| formula | case | method | remark | result |
|---|---|---|---|---|
| amorphous In-Zn-O with In:Zn = 1:2 | In atom (bonded to 5 O; 3.27 Å from the defect) at interstitial H (charge -1; as H on metal; nearest metals Zn at 1.6 Å, In at 2.2 Å, Zn at 2.4 Å, Zn at 3.1 Å and In at 3.3 Å) | HSE06 on r2SCAN geometries | such values missed their lab check, which had only other elements; a learned potential made the glass; usually not the lowest form at this charge; the sign means little, as η is near 1 | C_Q (e²qQ/h) of ¹¹⁵In 226 MHz |
| amorphous In-Ga-Zn oxide (In:Ga:Zn = 2:3:1) | In atom (neighbours O at 2.07, 2.09, 2.19, 2.20 and 2.21 Å; nearest metal Ga at 3.22 Å; 1.98 Å from the defect) at an O vacancy (charge +2; the missing O was bonded to 1 In and 2 Ga; nearest metals Ga at 2.0 Å, In at 2.0 Å, Ga at 3.0 Å, Ga at 3.1 Å and Ga at 3.5 Å) | HSE06 on r2SCAN geometries | such values missed their lab check, which had only other elements; a learned potential made the glass | C_Q (e²qQ/h) of ¹¹⁵In 190 MHz; EFG tensor asymmetry 0.75 |
| amorphous In-Ga-O with In:Ga = 1:1 | In atom (with a share of the trapped electrons; neighbours O at 2.05, 2.18, 2.19, 2.24 and 2.26 Å; nearest metal Ga at 2.80 Å; 2.08 Å from the defect) at an O vacancy (charge 0; the missing O was bonded to 3 In and 1 Ga; nearest metals Ga at 1.6 Å, In at 2.1 Å, In at 2.6 Å, In at 2.6 Å and Ga at 3.6 Å) | HSE06 on r2SCAN geometries | such values missed their lab check, which had only other elements; a learned potential made the glass | C_Q (e²qQ/h) of ¹¹⁵In 118 MHz; EFG tensor asymmetry 0.47 |
| amorphous multicomponent oxide with In, Ga and Zn cations in a mole ratio of 3:1:1 | In atom (bonded to 5 O; 2.62 Å from the defect) at interstitial H (charge -1; as a hydroxyl; nearest metals Zn at 2.5 Å, In at 2.6 Å, In at 2.6 Å, Ga at 2.6 Å and In at 2.9 Å) | HSE06 on r2SCAN geometries | such values missed their lab check, which had only other elements; a learned potential made the glass; metals trap two of the electrons, and in HSE06 such forms are almost never as stable as charge +1; includes a lasting rearrangement of the glass | C_Q (e²qQ/h) of ¹¹⁵In -368 MHz |
| amorphous In-Ga-Zn oxide (In:Ga:Zn = 10:1:1) | In atom (bonded to 6 O; to 5 O without the defect; 2.68 Å from the defect) at interstitial H (charge -1; as a hydroxyl; nearest metals In at 2.7 Å, In at 2.8 Å, In at 2.8 Å, In at 3.0 Å and In at 3.0 Å) | LAK on r2SCAN geometries | such values missed their lab check, which had only other elements; a learned potential made the glass; metals trap two of the electrons, and in HSE06 such forms are almost never as stable as charge +1; includes a lasting rearrangement of the glass | C_Q (e²qQ/h) of ¹¹⁵In 229 MHz |
| amorphous multicomponent oxide with In, Ga and Zn cations in a mole ratio of 5:1:3 | In atom (bonded to 5 O; 3.57 Å from the defect) at interstitial H (charge -1; as a hydroxyl; nearest metals Zn at 2.6 Å, In at 2.6 Å, Ga at 2.6 Å, Zn at 2.6 Å and Ga at 2.7 Å) | r²SCAN | such values missed their lab check, which had only other elements; a learned potential made the glass; it may ionize in a larger cell; metals trap two of the electrons, and in HSE06 such forms are almost never as stable as charge +1; includes a lasting rearrangement of the glass; the sign means little, as η is near 1 | C_Q (e²qQ/h) of ¹¹⁵In -222 MHz; EFG tensor asymmetry 0.97 |
| amorphous In-Ga-O with In:Ga = 3:1 | In atom (bonded to 5 O at 2.04 to 2.22 Å), pristine structure from quench run 5 | r²SCAN | such values missed their lab check, which had only other elements; a learned potential made the glass | C_Q (e²qQ/h) of ¹¹⁵In 279 MHz; EFG tensor asymmetry 0.60 |
| amorphous InGaZnO4 (cooled at 3 K/ps) | In atom (bonded to 6 O; 3.73 Å from the defect) at an O vacancy (charge +2; the missing O was bonded to 2 In, 1 Ga and 1 Zn; nearest metals Zn at 2.3 Å, Ga at 2.3 Å, In at 2.4 Å, In at 2.4 Å and Zn at 3.7 Å) | LAK on r2SCAN geometries | such values missed their lab check, which had only other elements; a learned potential made the glass | C_Q (e²qQ/h) of ¹¹⁵In -269 MHz |
| amorphous In-Ga-O with In:Ga = 1:2 | In atom (bonded to 5 O; 2.19 Å from the defect) at an O vacancy holding one H (charge -1; as H on metal; the missing O was bonded to 3 In and 1 Ga; nearest metals Ga at 1.8 Å, In at 2.2 Å, In at 2.4 Å, In at 2.7 Å and Ga at 2.8 Å) | r²SCAN | such values missed their lab check, which had only other elements; a learned potential made the glass; metals trap two of the electrons, and in HSE06 such forms are almost never as stable as charge +1; includes a lasting rearrangement of the glass | C_Q (e²qQ/h) of ¹¹⁵In 58 MHz; EFG tensor asymmetry 0.77 |
| amorphous multicomponent oxide with In, Ga and Zn cations in a mole ratio of 2:1:3 | In atom (bonded to 6 O; 3.20 Å from the defect) at interstitial H (charge +1; as a hydroxyl; nearest metals In at 2.5 Å, In at 2.6 Å, Ga at 2.6 Å, Zn at 2.7 Å and In at 2.7 Å) | r²SCAN | such values missed their lab check, which had only other elements; a learned potential made the glass | C_Q (e²qQ/h) of ¹¹⁵In -337 MHz; EFG tensor asymmetry 0.78 |
| amorphous In-Ga-O with In:Ga = 1:5 | In atom (bonded to 5 O at 2.06 to 2.18 Å), pristine structure from quench run 3 | r²SCAN | such values missed their lab check, which had only other elements; a learned potential made the glass | C_Q (e²qQ/h) of ¹¹⁵In 254 MHz; EFG tensor asymmetry 0.73 |
| amorphous In-Zn oxide (In:Zn = 2:1) | In atom (bonded to 6 O at 2.06 to 2.33 Å) (the lower in coupling of 2 such), defect-free, quenched sample 6 | r²SCAN | such values missed their lab check, which had only other elements; a learned potential made the glass | C_Q (e²qQ/h) of ¹¹⁵In -237 MHz; EFG tensor asymmetry 0.77 |
| amorphous In-Zn oxide (In:Zn = 5:1) | In atom (bonded to 6 O; 3.08 Å from the defect) at interstitial H (charge +1; as a hydroxyl; nearest metals In at 2.6 Å, In at 2.8 Å, In at 2.9 Å, In at 2.9 Å and In at 3.1 Å) | LAK on r2SCAN geometries | such values missed their lab check, which had only other elements; a learned potential made the glass | C_Q (e²qQ/h) of ¹¹⁵In 198 MHz |
| amorphous In-Ga-Zn oxide (In:Ga:Zn = 3:2:1) | In atom (bonded to 5 O and 1 H; to 6 O without the defect; 2.29 Å from the defect) at an O vacancy holding two H (charge +2; as one H on metal and a hydroxyl; the missing O was bonded to 2 In and 2 Ga; nearest metals Ga at 1.7 Å, In at 2.3 Å, In at 2.4 Å, Ga at 2.6 Å and In at 3.5 Å) | r²SCAN | such values missed their lab check, which had only other elements; a learned potential made the glass | C_Q (e²qQ/h) of ¹¹⁵In 294 MHz; EFG tensor asymmetry 0.76 |
| amorphous multicomponent oxide with In, Ga and Zn cations in a mole ratio of 4:1:1 | In atom (bonded to 6 O; 2.68 Å from the defect) at interstitial H (charge +1; as a hydroxyl; nearest metals In at 2.7 Å, Zn at 2.7 Å, Zn at 2.8 Å, In at 2.8 Å and In at 2.9 Å) | HSE06 on r2SCAN geometries | such values missed their lab check, which had only other elements; a learned potential made the glass | C_Q (e²qQ/h) of ¹¹⁵In -170 MHz |
| amorphous multicomponent oxide with In, Ga and Zn cations in a mole ratio of 2:1:1 | In atom (with a share of the trapped electrons; neighbours O at 2.12, 2.12, 2.22 and 2.51 Å; nearest metal In at 2.89 Å; 4.39 Å from the defect) at interstitial H (charge -1; as a hydroxyl; nearest metals Zn at 2.6 Å, In at 2.7 Å, In at 3.0 Å, In at 3.1 Å and In at 3.1 Å) | LAK on r2SCAN geometries | such values missed their lab check, which had only other elements; a learned potential made the glass; metals trap two of the electrons, and in HSE06 such forms are almost never as stable as charge +1; includes a lasting rearrangement of the glass | C_Q (e²qQ/h) of ¹¹⁵In -261 MHz; EFG tensor asymmetry 0.78 |
| amorphous In-Ga-Zn oxide (In:Ga:Zn = 1:2:1) | In atom (bonded to 5 O at 2.02 to 2.25 Å), defect-free, quenched sample 6 | HSE06 on r2SCAN geometries | such values missed their lab check, which had only other elements; a learned potential made the glass | C_Q (e²qQ/h) of ¹¹⁵In -248 MHz |
| amorphous In-Zn-O with In:Zn = 1:5 | In atom (bonded to 5 O at 2.09 to 2.41 Å), pristine structure from quench run 6 | HSE06 on r2SCAN geometries | such values missed their lab check, which had only other elements; a learned potential made the glass | C_Q (e²qQ/h) of ¹¹⁵In 196 MHz |
| amorphous multicomponent oxide with In, Ga and Zn cations in a mole ratio of 1:1:4 | In atom (bonded to 6 O at 2.10 to 2.46 Å), pristine structure from quench run 5 | r²SCAN | such values missed their lab check, which had only other elements; a learned potential made the glass | C_Q (e²qQ/h) of ¹¹⁵In 204 MHz; EFG tensor asymmetry 0.75 |
| amorphous multicomponent oxide with In, Ga and Zn cations in a mole ratio of 1:4:1 | In atom (bonded to 5 O at 2.00 to 2.24 Å), pristine structure from quench run 7 | r²SCAN | such values missed their lab check, which had only other elements; a learned potential made the glass | C_Q (e²qQ/h) of ¹¹⁵In 138 MHz; EFG tensor asymmetry 0.72 |
| amorphous In-Zn-O with In:Zn = 1:1 | In atom (bonded to 6 O; 3.33 Å from the defect) at an O vacancy holding two H (charge 0; as two H on metals; the missing O was bonded to 3 In and 1 Zn; nearest metals Zn at 1.9 Å, In at 2.1 Å, In at 2.2 Å, In at 2.8 Å and In at 3.0 Å) | r²SCAN | such values missed their lab check, which had only other elements; a learned potential made the glass | C_Q (e²qQ/h) of ¹¹⁵In 237 MHz; EFG tensor asymmetry 0.26 |
| In2O3 in the amorphous phase | In atom (bonded to 4 O; to 5 O without the defect; 2.43 Å from the defect) at an O vacancy (charge +2; the missing O was bonded to 3 In; nearest metals In at 2.3 Å, In at 2.4 Å, In at 3.3 Å, In at 3.4 Å and In at 4.0 Å) | HSE06 on r2SCAN geometries | such values missed their lab check, which had only other elements; a learned potential made the glass; includes a lasting rearrangement of the glass | C_Q (e²qQ/h) of ¹¹⁵In 137 MHz |
| amorphous In-Ga oxide (In:Ga = 2:1) | In atom (bonded to 5 O; 3.90 Å from the defect) at interstitial H (charge +1; as a hydroxyl; nearest metals Ga at 2.5 Å, In at 2.7 Å, In at 2.8 Å, Ga at 3.1 Å and In at 3.1 Å) | HSE06 on r2SCAN geometries | such values missed their lab check, which had only other elements; a learned potential made the glass; includes a lasting rearrangement of the glass | C_Q (e²qQ/h) of ¹¹⁵In 186 MHz |